scalar-relativistic r2SCAN predicts that a free pair of neutral barium and tungsten atoms (lowest-energy state found, with respect to the isolated atoms) (remark: not checked against measurements; lacks spin-orbit coupling, which matters here) has a two-body interaction energy at 2 Å separation of 2.378 eV, a two-body interaction energy at 2.2 Å separation of 0.196 eV, a two-body interaction energy at 2.4 Å separation of -0.782 eV and a two-body interaction energy at 2.6 Å separation of -1.147 eV. scalar-relativistic MP2 gives a free pair of neutral technetium and lanthanum atoms (lowest-energy state found, with respect to the isolated atoms) (remark: not checked against measurements; far from CCSD(T), as second order isn't enough) a two-body interaction energy at 1.5 Å separation of 16.34 eV, a two-body interaction energy at 1.6 Å separation of 6.454 eV, a two-body interaction energy at 1.8 Å separation of -3.464 eV and a two-body interaction energy at 2 Å separation of -4.922 eV. scalar-relativistic LDA predicts that a free pair of neutral aluminum and scandium atoms (lowest-energy state found, with respect to the isolated atoms) (remark: not checked against measurements) has a two-body interaction energy at 1.6 Å separation of 5.038 eV, a two-body interaction energy at 1.8 Å separation of 1.786 eV, a two-body interaction energy at 2 Å separation of -0.094 eV, a two-body interaction energy at 2.2 Å separation of -1.274 eV and a two-body interaction energy at 2.4 Å separation of -1.776 eV. scalar-relativistic PBE0 predicts that a free pair of neutral calcium and rhodium atoms (lowest-energy state found, with respect to the isolated atoms) (remark: not checked against measurements) has a two-body interaction energy at 0.25 Å separation of 9392.3 eV, a two-body interaction energy at 0.3 Å separation of 6263.9 eV, a two-body interaction energy at 0.35 Å separation of 4242.4 eV, a two-body interaction energy at 0.4 Å separation of 2953.0 eV, a two-body interaction energy at 0.45 Å separation of 2126.2 eV and a two-body interaction energy at 0.5 Å separation of 1569.0 eV. scalar-relativistic CCSD(T) predicts that an isolated pair of neutral Rb and Tl atoms (lowest electronic state found, relative to the separate atoms) (remark: not checked against measurements) has a two-body interaction energy at 1 Å separation of 270.5 eV. scalar-relativistic Hartree-Fock predicts that a free pair of neutral oxygen and iron atoms (lowest-energy state found, with respect to the isolated atoms) (remark: not checked against measurements) has a two-body interaction energy at 0.4 Å separation of 851.5 eV, a two-body interaction energy at 0.45 Å separation of 603.1 eV, a two-body interaction energy at 0.5 Å separation of 423.7 eV, a two-body interaction energy at 0.6 Å separation of 215.8 eV, a two-body interaction energy at 0.7 Å separation of 116.8 eV and a two-body interaction energy at 0.8 Å separation of 67.45 eV. scalar-relativistic MP2 gives an isolated pair of neutral Ni and I atoms (lowest electronic state found, relative to the separate atoms) (remark: not checked against measurements) a two-body interaction energy at 1.4 Å separation of 22.57 eV, a two-body interaction energy at 1.5 Å separation of 13.35 eV, a two-body interaction energy at 1.6 Å separation of 7.188 eV, a two-body interaction energy at 1.8 Å separation of 0.322 eV, a two-body interaction energy at 2 Å separation of -2.460 eV and a two-body interaction energy at 2.2 Å separation of -3.308 eV. scalar-relativistic Hartree-Fock predicts that an isolated pair of neutral P and Sr atoms (lowest electronic state found, relative to the separate atoms) (remark: not checked against measurements) has a two-body interaction energy at 0.2 Å separation of 10599.5 eV, a two-body interaction energy at 0.25 Å separation of 6516.3 eV, a two-body interaction energy at 0.3 Å separation of 4246.0 eV, a two-body interaction energy at 0.35 Å separation of 2923.4 eV, a two-body interaction energy at 0.4 Å separation of 2110.7 eV and a two-body interaction energy at 0.45 Å separation of 1564.1 eV. scalar-relativistic r2SCAN gives a free pair of neutral aluminum and tin atoms (lowest-energy state found, with respect to the isolated atoms) (remark: not checked against measurements) a two-body interaction energy at 2 Å separation of 0.355 eV, a two-body interaction energy at 2.2 Å separation of -1.336 eV and a two-body interaction energy at 2.4 Å separation of -2.141 eV. scalar-relativistic r2SCAN gives a free pair of neutral calcium and mercury atoms (lowest-energy state found, with respect to the isolated atoms) (remark: not checked against measurements) a two-body interaction energy at 0.3 Å separation of 9123.5 eV, a two-body interaction energy at 0.35 Å separation of 6135.0 eV, a two-body interaction energy at 0.4 Å separation of 4233.4 eV, a two-body interaction energy at 0.45 Å separation of 2996.0 eV, a two-body interaction energy at 0.5 Å separation of 2179.0 eV and a two-body interaction energy at 0.6 Å separation of 1231.5 eV. scalar-relativistic PBE0 predicts that a free pair of neutral oxygen and tantalum atoms (lowest-energy state found, with respect to the isolated atoms) (remark: not checked against measurements) has a two-body interaction energy at 0.5 Å separation of 853.9 eV, a two-body interaction energy at 0.6 Å separation of 465.2 eV and a two-body interaction energy at 0.7 Å separation of 257.1 eV. scalar-relativistic ωB97M-V gives a free pair of neutral silicon and rubidium atoms (lowest-energy state found, with respect to the isolated atoms) (remark: not checked against measurements) a two-body interaction energy at 0.2 Å separation of 9748.8 eV, a two-body interaction energy at 0.25 Å separation of 6038.1 eV, a two-body interaction energy at 0.3 Å separation of 3928.6 eV, a two-body interaction energy at 0.35 Å separation of 2688.8 eV, a two-body interaction energy at 0.4 Å separation of 1927.1 eV and a two-body interaction energy at 0.45 Å separation of 1430.1 eV. scalar-relativistic CCSD(T) gives a free pair of neutral zirconium and lanthanum atoms (lowest-energy state found, with respect to the isolated atoms) (remark: not checked against measurements) a two-body interaction energy at 2.4 Å separation of -2.285 eV. scalar-relativistic PBE0 gives a free pair of neutral cobalt and hafnium atoms (lowest-energy state found, with respect to the isolated atoms) (remark: not checked against measurements) a two-body interaction energy at 0.3 Å separation of 10602.0 eV, a two-body interaction energy at 0.35 Å separation of 7011.7 eV, a two-body interaction energy at 0.4 Å separation of 4722.8 eV, a two-body interaction energy at 0.45 Å separation of 3273.2 eV, a two-body interaction energy at 0.5 Å separation of 2333.6 eV and a two-body interaction energy at 0.6 Å separation of 1248.8 eV. scalar-relativistic ωB97M-V gives an isolated pair of neutral S and Pb atoms (lowest electronic state found, relative to the separate atoms) (remark: not checked against measurements; lacks spin-orbit coupling, which matters here) a two-body interaction energy at 1 Å separation of 154.5 eV, a two-body interaction energy at 1.1 Å separation of 100.6 eV, a two-body interaction energy at 1.2 Å separation of 66.06 eV, a two-body interaction energy at 1.3 Å separation of 42.99 eV, a two-body interaction energy at 1.4 Å separation of 27.19 eV and a two-body interaction energy at 1.5 Å separation of 16.25 eV. scalar-relativistic Hartree-Fock gives a free pair of neutral scandium and rubidium atoms (lowest-energy state found, with respect to the isolated atoms) (remark: not checked against measurements) a two-body interaction energy at 0.6 Å separation of 798.3 eV, a two-body interaction energy at 0.7 Å separation of 502.6 eV, a two-body interaction energy at 0.8 Å separation of 326.9 eV, a two-body interaction energy at 0.9 Å separation of 214.4 eV, a two-body interaction energy at 1 Å separation of 143.5 eV and a two-body interaction energy at 1.1 Å separation of 98.62 eV. scalar-relativistic Hartree-Fock predicts that a free pair of neutral helium and niobium atoms (lowest-energy state found, with respect to the isolated atoms) (remark: not checked against measurements) has a two-body interaction energy at 1.3 Å separation of 5.767 eV, a two-body interaction energy at 1.4 Å separation of 3.656 eV, a two-body interaction energy at 1.5 Å separation of 2.308 eV, a two-body interaction energy at 1.6 Å separation of 1.463 eV, a two-body interaction energy at 1.8 Å separation of 0.629 eV and a two-body interaction energy at 2 Å separation of 0.329 eV. scalar-relativistic Hartree-Fock gives a free pair of neutral hydrogen and tungsten atoms (lowest-energy state found, with respect to the isolated atoms) (remark: not checked against measurements; lacks spin-orbit coupling, which matters here) a two-body interaction energy at 1 Å separation of 9.609 eV, a two-body interaction energy at 1.1 Å separation of 5.321 eV, a two-body interaction energy at 1.2 Å separation of 2.501 eV, a two-body interaction energy at 1.3 Å separation of 0.660 eV and a two-body interaction energy at 1.4 Å separation of -0.509 eV. scalar-relativistic r2SCAN gives a free pair of neutral scandium and tin atoms (lowest-energy state found, with respect to the isolated atoms) (remark: not checked against measurements) a two-body interaction energy at 0.6 Å separation of 1027.7 eV, a two-body interaction energy at 0.7 Å separation of 595.8 eV, a two-body interaction energy at 0.8 Å separation of 366.7 eV, a two-body interaction energy at 0.9 Å separation of 237.3 eV, a two-body interaction energy at 1 Å separation of 159.0 eV and a two-body interaction energy at 1.1 Å separation of 108.1 eV. scalar-relativistic MP2 predicts that a free pair of neutral silicon and cadmium atoms (lowest-energy state found, with respect to the isolated atoms) (remark: not checked against measurements) has a two-body interaction energy at 1.8 Å separation of 3.050 eV, a two-body interaction energy at 2 Å separation of 0.693 eV, a two-body interaction energy at 2.2 Å separation of -0.285 eV and a two-body interaction energy at 2.4 Å separation of -0.584 eV. scalar-relativistic Hartree-Fock gives a free pair of neutral helium and thallium atoms (lowest-energy state found, with respect to the isolated atoms) (remark: not checked against measurements) a two-body interaction energy at 0.1 Å separation of 9836.6 eV, a two-body interaction energy at 0.125 Å separation of 6694.8 eV, a two-body interaction energy at 0.15 Å separation of 4758.6 eV, a two-body interaction energy at 0.2 Å separation of 2644.2 eV, a two-body interaction energy at 0.25 Å separation of 1633.3 eV and a two-body interaction energy at 0.3 Å separation of 1084.8 eV. scalar-relativistic PBE0 gives a free pair of neutral sulfur and tellurium atoms (lowest-energy state found, with respect to the isolated atoms) (remark: not checked against measurements) a two-body interaction energy at 0.7 Å separation of 541.4 eV, a two-body interaction energy at 0.8 Å separation of 333.5 eV, a two-body interaction energy at 0.9 Å separation of 214.6 eV, a two-body interaction energy at 1 Å separation of 142.9 eV, a two-body interaction energy at 1.1 Å separation of 96.62 eV and a two-body interaction energy at 1.2 Å separation of 64.98 eV. scalar-relativistic r2SCAN predicts that an isolated pair of neutral Hg atoms (lowest electronic state found, relative to the separate atoms) (remark: not checked against measurements) has a two-body interaction energy at 2.8 Å separation of 0.058 eV and a two-body interaction energy at 3 Å separation of -0.046 eV. scalar-relativistic CCSD(T) gives an isolated pair of neutral Br and Ba atoms (lowest electronic state found, relative to the separate atoms) (remark: not checked against measurements) a two-body interaction energy at 1.1 Å separation of 172.0 eV, a two-body interaction energy at 1.2 Å separation of 119.9 eV, a two-body interaction energy at 1.3 Å separation of 83.89 eV, a two-body interaction energy at 1.5 Å separation of 41.01 eV, a two-body interaction energy at 1.6 Å separation of 28.18 eV and a two-body interaction energy at 1.8 Å separation of 12.38 eV.